Simulation summary

DD-PBE0 on HSE06 geometries run on monoclinic HfO2 (P21/c), C on O's site next to Ca on Hf's site, charge 0, spin 1, on the O site with 3 Hf at a mean 2.08 Å, about C1 symmetry, nucleus: O with 3 Hf at 2.02 to 2.10 Å, 2.67 Å from the atom with the most spin (remark: the sign means little, as η is near 1) finished: e²qQ/h for ¹⁷O = -0.80 MHz
r2SCAN ΔSCF on r2SCAN+rVV10 geometries run on amorphous InGaZnO4 with 6.9 OH per nm², N atom (in C4H13N2OZr; bonded to 2 C and Zr) of the adsorbed product of the step O-Zr(NMe2)3* + H2O → O-Zr(NMe2)2(OH)* + HNMe2 (earlier: Zr(NMe2)4 binds at O-H and loses NMe2 as HNMe2), coverage 0.86 per nm² (remark: its lab check passed, but had no case like this; one small patch, and a learned potential made the glass; the surface is metastable, as it has a lower form; the product may have lower forms) finished: binding energy Eb of the nitrogen 1s level with respect to the vacuum level of the surface without adsorbates (calibrated to one measured line) = 402.55 eV
PBEsol run on Ni (nickel) (Fm-3m, cubic), freestanding [100]-oriented nanowire, 1 nm in diameter,, 26 atoms per unit cell finished: fraction of bulk bonds broken in the ideal cut (bond cutoff 2.94 Å) = 24 %, fraction of undercoordinated atoms in the ideal bulk-cut structure = 69 %
ωB97M-V/SMD//B3LYP-D4 with no outer waters run on [Au(C₂H₂N₃)₂]- (solvent: water), linear, singlet, ligand bound by 2 ring N; ligand, in any protonation state: 1,2,4-triazole finished: highest occupied orbital eigenvalue εH = -9.151 eV, energy of the lowest unoccupied molecular orbital (which may be diffuse) = 1.335 eV, implicit solvation energy = -212.4 kJ/mol, dipole moment μ about the centre of mass = 1.69 D
HSE06 (partly with r2SCAN force constants) + T-matrix run on C (carbon) (Fd-3m, cubic), copper substitutional, q = -1, 2 unpaired spins (remark: not checked against measurements; leaves out scattering by the defect's spin or reorientation; rough, as its spin state depends on the k-points) finished: lowest resonance frequency of phonon scattering from scattering phase shifts, sharp and broad resonances alike = 6.3 THz
HSE06 on r2SCAN geometries run on Ga-Zn-O in the amorphous phase (Ga:Zn at. ratio 5:1), O atom (bonded to 2 Ga and 1 Zn; 3.68 Å from the defect) at an O vacancy holding one H (charge -1; as H on metal; the missing O was bonded to 2 Ga and 2 Zn; nearest metals Zn at 1.6 Å, Ga at 1.8 Å, Ga at 2.1 Å, Zn at 2.2 Å and Ga at 3.2 Å) (remark: such values missed their lab check; a learned potential made the glass; metals trap two of the electrons) finished: ¹⁷O quadrupole coupling constant (C_Q) = 5.53 MHz
r2SCAN with semicore states run on amorphous indium gallium zinc oxide with an atomic ratio of In:Ga:Zn = 5:1:6, Ga atom (bonded to 5 O at 1.82 to 2.16 Å), defect-free, melt-quenched sample 6 (remark: such values missed their lab check; a learned potential made the glass) finished: ⁷¹Ga quadrupolar coupling constant C_Q = 17.6 MHz
ωB97X-D3(BJ) run on reactant complex of the gas-phase oxidative addition Rh(acac)(cod) + CH3OH → RhH(CH3O)(acac)(cod), singlet; acac: acetylacetonate, cod: 1,5-cyclooctadiene finished: scissile O–H bond distance = 0.97 angstrom, bond order (Mayer) of the O–H bond broken on going from reactants to products = 0.94, Rh–O separation for the bond created by the reaction = 3.85 angstrom, MBO(Rh–O) for the bond formed during the reaction = 0.00, Rh–H separation for the bond created by the reaction = 3.16 angstrom, MBO(Rh–H) for the bond formed during the reaction = 0.00
transition-state theory on ωB97M-V//r2SCAN+rVV10 run on otherwise clean AlSb(110), reaction H* + H* → H2(g) (recombinative desorption) at two bonded surface atoms (Al-H and Sb-H), 1.61 nm² cell (remark: r2SCAN+rVV10 missed its lab check on barriers) finished: lg(k/s⁻¹) at 400 °C = 3.8, lg(k/s⁻¹) at 550 °C = 5.5, lg(k/s⁻¹) at 700 °C = 6.6
r2SCAN+rVV10 on rescaled r2SCAN geometries run on Ti₃SiC₂ (titanium silicon carbide) (P6₃/mmc, hexagonal), V_Si–O complex (remark: not checked against measurements; the lowest interstitial has a host atom off its site, which may take a high barrier to reach) finished: log₁₀(N_vac/N_host) for a trapped O fraction of 0.5 at T = 100 °C = -18.5, log₁₀(N_vac/N_host) for a trapped O fraction of 0.5 at T = 400 °C = -10.3, log₁₀(N_vac/N_host) for a trapped O fraction of 0.5 at T = 800 °C = -6.5
r2SCAN run on TiSi₂ (titanium disilicide) (Cmcm, orthorhombic), V_Ti–B complex, B coordinated by 3 Si and 3 Ti, host Si displaced from the lattice sites finished: lowest of the three local vibrational mode energies of B (host atoms fixed) = 46 meV, second-lowest of the three local vibrational mode energies of B (host atoms fixed) = 54 meV, highest of the three localised-mode energies of boron (frozen host) = 86 meV
r2SCAN on HSE06 geometries run on ordered Hf₀.₅Zr₀.₅O₂ (Pc, monoclinic), fluorine–aluminum complex (F_O–Al_Zr), polar orthorhombic phase, Hf and Zr in alternate (001) planes, charge -1, spin 1/2, on the O site with 1 Hf and 2 Zr at a mean 2.11 Å, about C1 symmetry, nucleus: Hf with 7 O at 2.05 to 2.28 Å, 3.29 Å from the atom with the most spin finished: Voronoi atomic spin population ρ = 0.113 electrons
HSE06-D3(BJ)//r2SCAN+rVV10 run on β-Si3N4(0001) with 6.0 NH2 and 6.0 NH per nm², etch step (*N)SiF3 + PF3(g) → *N(PF2) + SiF4(g) (PF3 breaking the last Si-N back bond; once the site has reacted with 2 HF), 1.50 nm² cell finished: computed thin-slab energy gap before the reaction step, taking surface states into account = 4.48 eV, E_HOMO − E_vac of the slab before reaction = -5.32 eV, lowest unoccupied orbital energy of the initial slab on the absolute vacuum scale = -0.84 eV, computed post-step slab gap (thin slab, incl. surface states, free of gaseous products) = 4.44 eV, vacuum-referenced energy of the slab's highest occupied state after reaction and desorption of any volatile product = -5.23 eV, E_LUMO of the reacted slab (E_vac = 0, any gas product removed) = -0.78 eV
HSE06 run on sinoite (disilicon dinitride oxide), scandium incorporated on the silicon sublattice, overall spin moment 2 μB when the defect charge is +1, 1 μB when it is 0 (remark: from an extrapolated curve; such barriers missed their lab check, and real ones can be far lower) finished: classical hole capture barrier at charge 0 from the configuration coordinate diagram = 0.17 eV, Marcus activation energy for hole capture by the defect in charge state 0 = 0.18 eV
HISS + one-dimensional multiphonon theory with HSE06 coupling run on hexagonal La2O3 (P-3m1), C on O's site, net spin 1 μB at charge +3 and 2 μB at charge +2, in a metastable form at charge +2 (remark: one charge is never the lowest (negative U); a lower electronic state was found; the carrier changes its orbital on the way; from an extrapolated curve; near or past the s-wave limit, so it only shows fast capture; such values missed their lab check badly, and real capture can be far faster) finished: electron trapping cross-section at 300 K, direct multiphonon mechanism, trap charge +3 before capture = 2.5e-13 cm²
HISS run on O interstitial near the amorphous La₂O₃/amorphous SiO₂ interface, in a-La₂O₃ 3.3 Å from interface 1, nearest neighbours 3 La + 1 O when q = 0, 4 La when q = -2, EF set at the a-La₂O₃ valence-band edge, reference O₂ molecules (remark: one site in one model; the defect moves or rebonds away from this site; not converged with the cell's size; not checked against measurements) finished: defect formation energy E_f for q = -2 = 3.95 eV
optB88-vdW//rev-vdW-DF2 run on reaction Ir(EtCp)(chd)(g) + 4.633 N2H4(g) → Ir(s) + 139/15 HCN(g) + 17/3 H2(g) + 56/15 CH4(g), chd: 1,3-cyclohexadiene (remark: this method missed its lab check, putting depositions too far uphill) finished: electronic contribution to the reaction energy = 5.78 eV, Gibbs free energy change at 200 °C for gaseous reactants and products each at 1 bar = -5.69 eV, Gibbs free energy change at 300 °C for gaseous reactants and products each at 1 bar = -7.62 eV, Gibbs free energy change at 400 °C for gaseous reactants and products each at 1 bar = -9.56 eV
r2SCAN+rVV10 run on bare RuAl(110), surface Ru atom (bonded to 6 Al and 4 Ru, and to C of the adsorbate; 0.1 Å above the adsorbate-free surface's top heavy atom; one of 4 alike) beside intact adsorbed MgCp2, coverage 1.00 per nm² (remark: partly dissociated, with a bond stretched by over 18%; at best metastable, as a reacted form is lower) finished: min. Ru-Al bond distance = 2.56 angstrom, maximum bond distance r_max(Ru–Al) = 2.64 angstrom, smallest bond length d(Ru–Ru) = 2.83 angstrom, longest Ru–Ru bond = 3.12 angstrom, Ru(surface)-C(adsorbate) bond distance = 2.43 angstrom
RPBE//r2SCAN+rVV10 run on (110)-oriented CuBr surface, reaction Cu(PMe3)* + PMe3(g) → Cu(PMe3)2* at a top Cu atom (originally bonded to 3 Br), 1.78 nm² supercell (remark: not checked against measurements; a state may be metastable; the whole slab distorted, so it may not be the real surface) finished: reaction energy of ligand uptake = -0.27 eV
r2SCAN+rVV10 run on short-circuited Pt(001)/BaTiO₃(001)/Pt(001) capacitor with a tetragonal P4mm film, 17 cation monolayers, BaO terminal planes, fcc Pt electrodes at the film's in-plane lattice, atomically sharp monodomain model, top-interface terminating cations all swapped for Sr, P↑ (toward the top interface) (remark: not checked against measurements) finished: internal electric field along the film normal (positive along the polarization) = -0.3 MV/cm
LAK on r2SCAN geometries run on amorphous indium gallium zinc oxide with an atomic ratio of In:Ga:Zn = 2:3:1, O atom (bonded to 2 Ga and 1 Zn at 1.83 to 1.92 Å), defect-free, melt-quenched sample 4 (remark: such values missed their lab check; a learned potential made the glass) finished: ¹⁷O quadrupole coupling constant (C_Q) = 4.44 MHz
rev-vdW-DF2 on r2SCAN+rVV10 geometries run on one O atom on free-standing graphene with a single C vacancy whose 3 rim atoms are replaced by N, at its landing spot on the sheet finished: total spin moment Ms = 0.99 μ_B
HSE06 run on 4H-SiC (P63mc), Si on C's site next to Ti on Si's site, 4H polytype, charge -1, spin 1/2, on the quasi-cubic site of C and the quasi-cubic site of Si, about Cs symmetry, nucleus: Si with 3 Si at 2.17 Å and 1 Ti at 2.35 Å, part of the defect, 2.35 Å from the atom with the most spin finished: Voronoi atomic spin population ρ = 0.011 electrons, s-orbital spin population in the atom's PAW sphere = -0.003 electrons, PAW-sphere p spin population of the atom = -0.005 electrons, integrated d spin density inside the atomic PAW sphere = 0.006 electrons
PBEsol run on a-SiO₂ surface at a coverage of 4.1 OH/nm², band of the bend of OH bonded to Si (the 2nd highest in wavenumber of 3 such; one mode per cell) at the reacting site before the step O-H* + SiMe3(OMe) → O-SiMe2(OMe)* + CH4, 1.5 nm² surface cell (remark: not checked against measurements; one small patch, and a learned potential made the glass; rough, from few k-points) finished: IR band intensity per simulation cell (sum over both field directions parallel to the surface) = 24 km/mol